Calculated properties

ZnTiBi2 (P3m1) (under biaxial strain of +1.2% in the (0001) plane) was studied in DFT-PBE, where its ΔE vs. the undeformed cell equals 1.417 meV/atom and its average of the two in-plane principal stresses (tension taken as positive) equals 0.653 GPa.
Within DFT-PBEsol, SrCaRu2O6 (P4/mmm) (remark: doubtful: it includes the strain energy of another functional's geometry) is found to have a formation energy of -1.8 eV per atom.
Within WC, LiZn3B (P6/mmm) (6 GPa) is found to have a N(E) within ~0.2 eV of EF of 0.231 states/eV per atom.
Within DFT-PBE, AlV (P-6m2) is found to have an average volume per atom of 15 Å^3/atom.